1. amorphous HfO2 with 6.7 OH per nm², HfCl4 adsorbed on a full inhibitor layer of trimethoxy(phenyl)silane (bound by SiPh(OMe)3 + H* → SiC8H11O2* + CH4O; 2.5 per nm²), less one molecule per cell,, 1.19 nm² cell: transition-state theory on optB88-vdW//r2SCAN+rVV10 (remark: not checked against measurements; one patch of a glass that a learned potential made; the reference layer relaxed to a lower form; with estimated vibrations) Arrhenius activation energy of molecular desorption at 250 °C 2.49 eV, base-10 logarithm of the rate constant for desorption of the intact molecule in s⁻¹ at 150 °C -11.4, base-10 logarithm of the rate constant for desorption of the intact molecule in s⁻¹ at 250 °C -5.7, base-10 logarithm of the rate constant for desorption of the intact molecule in s⁻¹ at 350 °C -1.8
2. amorphous SiO2 surface bearing 4.1 OH groups per nm², H2 adsorbed on a full inhibitor layer of ethanol (bound by EtOH + OH* → C2H5O* + H2O; 3.4 per nm²), 1.45 nm² supercell: transition-state theory on HSE06-D3(BJ)//r2SCAN+rVV10 (remark: r2SCAN+rVV10 missed its lab check on layers' densities and losses; one patch of a glass that a learned potential made; the slab has a lower form) Arrhenius activation energy of molecular desorption at 250 °C 0.03 eV, base-10 logarithm of the rate constant for desorption of the intact molecule in s⁻¹ at 150 °C 11.9, base-10 logarithm of the rate constant for desorption of the intact molecule in s⁻¹ at 250 °C 12.0, base-10 logarithm of the rate constant for desorption of the intact molecule in s⁻¹ at 350 °C 12.0, base-10 logarithm of the rate constant for desorption of the intact molecule in s⁻¹ at 450 °C 12.0
3. TiN(111), with a full layer of O in the places of the next N, and H on one O in three, (dimethylamino)trimethylsilane adsorbed, 0.93 nm² cell: transition-state theory on optB88-vdW//r2SCAN+rVV10 (remark: not checked against measurements) Arrhenius activation energy of molecular desorption at 250 °C 1.26 eV, base-10 logarithm of the rate constant for desorption of the intact molecule in s⁻¹ at 150 °C 3.3, base-10 logarithm of the rate constant for desorption of the intact molecule in s⁻¹ at 250 °C 6.2, base-10 logarithm of the rate constant for desorption of the intact molecule in s⁻¹ at 350 °C 8.1, base-10 logarithm of the rate constant for desorption of the intact molecule in s⁻¹ at 450 °C 9.5
4. bare TiSi2(001) in the C54 phase, MoO2Cl2 adsorbed on a full inhibitor layer of butanal (bound by butanal → C4H7O* + H*; 3.8 per nm²), less one molecule per cell,, 1.57 nm² supercell: transition-state theory on r2SCAN+rVV10 (remark: not checked against measurements; the slab has a lower form; with estimated vibrations) Arrhenius activation energy of molecular desorption at 400 °C 3.29 eV, log10 of the attempt frequency for molecular desorption in s⁻¹ at 400 °C 17.9, base-10 logarithm of the rate constant for desorption of the intact molecule in s⁻¹ at 250 °C -13.8, base-10 logarithm of the rate constant for desorption of the intact molecule in s⁻¹ at 400 °C -6.7, base-10 logarithm of the rate constant for desorption of the intact molecule in s⁻¹ at 550 °C -2.3